First-principles data

Formula  Space group  Functional  Voigt–Reuss–Hill shear modulus [GPa]  VRH Young's modulus [GPa]  Highest Γ-point phonon frequency of the simulation cell [cm^-1]  Energy relative to the composition-weighted average of RhPt<sub>2</sub>Sn<sub>4</sub> and RhPt<sub>2</sub>In<sub>4</sub> in their R-3m forms [meV atom⁻¹]  Poisson's ratio ν<sub>H</sub> in the Hill approximation  Polycrystalline longitudinal sound velocity [km/s]
Sn<sub>5</sub>In<sub>3</sub>Pt<sub>4</sub>Rh<sub>2</sub>  Pm, no. 6  PET-OMat-S (machine-learned potential)  29.01  79.53  189.1  -10.99  0.371  3.643